First-principles data

[MACE-MPA-0 (machine-learned potential)] GaScN2 in P3m1: formation energy = -1.1 eV per atom
[PBEsol] Hg₃SeTe₂ in #156: formation energy = -0.2 eV per atom
[PET-OMat-S (machine-learned potential)] HgMg2S2Se in P3m1: formation energy = -0.9 eV per atom
[r²SCAN] Al₄N₃P in #156: formation energy = -1.1 eV per atom
[r²SCAN] GeSc₄Te₇ in #164 (remark: doubtful: it includes the strain energy of another functional's geometry): formation energy = -1.1 eV per atom
[r²SCAN] scandium indium gallium nitride Sc₂InGa₂N₅ in #160: formation energy = -0.9 eV per atom
[PET-OMAD-S (machine-learned potential)] Ag₃CuCl₂Br₂ in #166: formation energy = -0.3 eV per atom
[PBE] magnesium zinc oxide MgZnO₂ in #65: formation energy = -2.0 eV per atom
[PBEsol] intermetallic Mn₂CoPdNi₄ in #47: formation energy = 0.0 eV per atom
[r²SCAN+rVV10] intermetallic NbMoIr₆ in #187 (remark: doubtful: it includes the strain energy of another functional's geometry): formation energy = -0.5 eV per atom
[PBE] Ta3Nb3Pb2 in R32: formation energy = 0.2 eV per atom
[PBEsol+D3(BJ)] PbMgS2 in R-3m: formation energy = -1.1 eV per atom
[PBE] strontium zirconium cobalt arsenide SrZrCo₄As₄ in #12, spins ferromagnetic (remark: doubtful: it includes the strain energy of another functional's geometry): formation energy = -0.4 eV per atom
[PBEsol] Mn₃Ni₃GeP₂ in #174 (remark: doubtful: it includes the strain energy of another functional's geometry): formation energy = -0.5 eV per atom
[r²SCAN] magnesium zirconium tin oxide Mg₂ZrSnO₆ in #123 (remark: doubtful: it includes the strain energy of another functional's geometry): formation energy = -2.2 eV per atom
[rev-vdW-DF2] TaSi₃C₂Ge₂ in #156: formation energy = 0.2 eV per atom
[LDA] AlB₇N₄P₄ in #25 (remark: doubtful: it includes the strain energy of another functional's geometry): formation energy = -0.5 eV per atom
[SevenNet-l3i5+D3(BJ) (machine-learned potential)] TiSi₄C₅ in #160: formation energy = -0.2 eV per atom
[PET-OMat-S (machine-learned potential)] MgGeN₂ in #187: formation energy = -0.2 eV per atom
[PET-MAD-S 1.6 (machine-learned potential)] Ca₂NF in #164: formation energy = -2.2 eV per atom
[PBEsol] GaAlP2 in R3m: formation energy = -0.5 eV per atom
[PET-OMAD-S+D3(BJ) (machine-learned potential)] ScIn3Ga2As6 in Cm: formation energy = -0.2 eV per atom
[PBE+U] manganese vanadium oxide Mn₄V₂O₉ in #165: formation energy = -2.2 eV per atom
[PBEsol] HgCd4Te5 in I-4: formation energy = -0.3 eV per atom